Sr2ScPt3As4 (P-4m2) / DFT-r2SCAN / formation energy -1.04 eV/atom
Rb3NaV2O7 (C2/m) / DFT-r2SCAN / formation energy -2.46 eV/atom
triclinic Mn<sub>22</sub>GeC<sub>6</sub> (#2) / DFT-r2SCAN / formation energy 0.01 eV/atom
Pd5Pt2Au2 (P-1) / DFT-r2SCAN / formation energy -0.02 eV/atom
Ce2Si2O7 (P21/c) / r²SCAN+U / formation energy -3.56 eV/atom
monoclinic Cu<sub>2</sub>MnSnSeS<sub>3</sub> (#8) / DFT-r2SCAN / formation energy -0.57 eV/atom
orthorhombic SrAuIn<sub>4</sub> (#51) / DFT-r2SCAN / formation energy -0.39 eV/atom
orthorhombic FeZn (#51) / DFT-r2SCAN / formation energy 0.00 eV/atom
tetragonal Sc<sub>5</sub>Al<sub>2</sub>Sb (#140) / DFT-r2SCAN / formation energy -0.56 eV/atom
tetragonal BaLa<sub>2</sub>YRu (#123) / DFT-r2SCAN / formation energy -0.13 eV/atom
La3Zn7Ga4 (C2/m) / DFT-r2SCAN / formation energy -0.48 eV/atom
orthorhombic Ag<sub>3</sub>CuF<sub>8</sub> (#21) / r²SCAN+U / formation energy -1.39 eV/atom
hexagonal MoS<sub>2</sub> (#187) / r²SCAN+rVV10 / formation energy -0.97 eV/atom; vs observed: MoS2 (molybdenite, C7, P63/mmc): formation enthalpy -276.1 kJ/mol, or -0.9539 eV/atom (298.15 K)
monoclinic Li<sub>2</sub>HgGeF<sub>8</sub> (#12) / DFT-r2SCAN / formation energy -2.58 eV/atom
tetragonal Zr<sub>4</sub>PtCu (#123) / DFT-r2SCAN / formation energy -0.44 eV/atom
orthorhombic CaAlGe (#62) / DFT-r2SCAN / formation energy -0.50 eV/atom
triclinic Sr<sub>8</sub>Au<sub>2</sub>P (#2) / DFT-r2SCAN / formation energy -0.54 eV/atom
trigonal CsBiMgBr<sub>6</sub> (#149) / r²SCAN+rVV10 / formation energy -1.39 eV/atom
monoclinic Na<sub>6</sub>At<sub>5</sub>Cl (#12) / r²SCAN+rVV10 / formation energy -1.38 eV/atom
NH4(H3PO4)(H2PO4) (P21/c) / r²SCAN+rVV10 / formation energy -1.44 eV/atom
monoclinic Zr<sub>2</sub>CoPd (#12) / DFT-r2SCAN / formation energy -0.49 eV/atom
tetragonal Ti<sub>2</sub>ZnGa (#123) / DFT-r2SCAN / formation energy -0.42 eV/atom
LiCeCl5 (C2/c) / r²SCAN+rVV10 / formation energy -2.17 eV/atom
monoclinic Sc<sub>6</sub>AsN<sub>2</sub>S<sub>3</sub> (#12) / DFT-r2SCAN / formation energy -1.95 eV/atom
tetragonal ScZrPdZn (#99) / DFT-r2SCAN / formation energy -0.56 eV/atom
monoclinic CoRh<sub>2</sub>Te<sub>6</sub> (#12) / r²SCAN+rVV10 / formation energy -0.35 eV/atom
tetragonal RaCoCl<sub>4</sub> (#141) / r²SCAN+U+rVV10 / formation energy -1.91 eV/atom
monoclinic CmBrCl<sub>2</sub> (#6) / r²SCAN+rVV10 / formation energy -2.43 eV/atom
triclinic CaAu<sub>6</sub>Sn (#2) / DFT-r2SCAN / formation energy -0.31 eV/atom
monoclinic Tl<sub>2</sub>ScPaSe<sub>4</sub> (#10) / r²SCAN+rVV10 / formation energy -1.27 eV/atom
rhombohedral SrAg<sub>2</sub>Se<sub>2</sub> (#166) / DFT-r2SCAN / formation energy -0.96 eV/atom
C30H48O (P1) / r²SCAN+rVV10 / formation energy -0.15 eV/atom